DFT results

1. CoPtO2 delafossite, neutral O vacancy defect (Vac_O), 28-atom cell: PBE N(E) within ~0.4 eV of E_F 0.324 states/eV per atom
2. MoReSn2S8 in Pmm2, neutral S interstitial, 24-atom cell: rev-vdW-DF2 N(E) within ~0.4 eV of E_F 0.333 states/eV per atom
3. cubic tantalum carbide, neutral O interstitial (O_i), 32-atom cell: LDA N(E) within ~0.4 eV of E_F 0.292 states/eV per atom
4. hexagonal titanium nitride in No. 194, neutral N vacancy defect (Vac_N), 48-atom cell: LDA N(E) within ~0.4 eV of E_F 0.384 states/eV per atom
5. monoclinic CrTi7CN3 in No. 5: PBE N(E) within ~0.4 eV of E_F 0.547 states/eV per atom, ΔH_mix relative to Ti8CN3 (C222) and Cr8CN3 (C222) 8.024 meV atom⁻¹
6. trigonal WNbS3Se in No. 156, substitutional As impurity at the S site (As_S) (site 3 of 3), 8.33% As: PBE+D3(BJ) (remark: doubtful) N(E) within ~0.4 eV of E_F 0.492 states/eV per atom
7. triclinic NiCo4Si10 in No. 2, substitutional Ir impurity at the Co site (Ir_Co) (site 2 of 2), 1 in 8: PBE N(E) within ~0.4 eV of E_F 0.296 states/eV per atom
8. rhombohedral NbVCN in No. 160: r²SCAN N(E) within ~0.4 eV of E_F 0.444 states/eV per atom
9. monoclinic WMoTi2S8 in No. 6: r²SCAN+D3(BJ) N(E) within ~0.4 eV of E_F 0.278 states/eV per atom, ΔH_mix relative to TiMoS4 (R3m) and TiWS4 (R3m) -1.400 meV atom⁻¹
10. orthorhombic W3TaS8 in No. 25, substitutional Nb impurity at the W site (Nb_W) (site 3 of 3), 1 in 6: r²SCAN+D3(BJ) N(E) within ~0.4 eV of E_F 0.341 states/eV per atom
11. WNbS4, substitutional Ta impurity at the Nb site (Ta_Nb) in a sheet, 1 in 6: r²SCAN+SOC N(E) within ~0.4 eV of E_F 0.390 states/eV per atom
12. Sn2TeS2Se in Cm: PBE+D3(BJ) N(E) within ~0.4 eV of E_F 0.176 states/eV per atom
13. Co3RhAl4 in Im-3m, In substituting for Al, 1 in 16: PW91 (remark: doubtful) N(E) within ~0.4 eV of E_F 0.453 states/eV per atom
14. tetragonal NbTaCN in No. 119: PBEsol N(E) within ~0.4 eV of E_F 0.394 states/eV per atom
15. SrRuO3 in Imma, N substituting for O (5-fold site), 1 in 18: PBEsol N(E) within ~0.4 eV of E_F 0.483 states/eV per atom, spin polarisation near the Fermi level -22.00 %, net magnetic moment of the simulation cell (spin only) 7.889 μB, highest spin magnetic moment among all atomic sites 0.945 μB
16. CdSn5O6 in Pmm2, N substituting for O (site 2 of 4), 16.7% N: LDA N(E) within ~0.4 eV of E_F 0.160 states/eV per atom
17. Ti3AlC2 in P63/mmc: PBE N(E) within ~0.4 eV of E_F 0.328 states/eV per atom
18. C15 ZrV2 in Fd-3m, Hf substituting for Zr, 1 in 8: optB86b-vdW N(E) within ~0.4 eV of E_F 1.847 states/eV per atom
19. ZrTi2N3 in P-3m1, neutral N vacancy (next to 3 Ti and 3 Zr), 24-atom cell: LDA N(E) within ~0.4 eV of E_F 0.405 states/eV per atom
20. trigonal Co3Cu3S4Se2 in No. 156, substitutional Cl impurity at the Se site (Cl_Se) (3-fold site), 16.7% Cl: WC N(E) within ~0.4 eV of E_F 0.774 states/eV per atom, spin polarisation near the Fermi level -4.70 %, highest spin magnetic moment among all atomic sites 0.707 μB
21. moncheite (platinum ditelluride): PBE (remark: doubtful) N(E) within ~0.4 eV of E_F 0.371 states/eV per atom
22. orthorhombic W6Nb in No. 69: r²SCAN (remark: doubtful: the average over energy may be far from the value at the Fermi level itself, and can even change the other way) N(E) within ~0.4 eV of E_F 0.416 states/eV per atom
23. tetragonal IrWO6 in No. 123, neutral Ir vacancy defect (Vac_Ir), 32-atom cell: PBEsol N(E) within ~0.4 eV of E_F 0.605 states/eV per atom
24. triclinic MoReP2As2 in No. 1: PBE N(E) within ~0.4 eV of E_F 0.288 states/eV per atom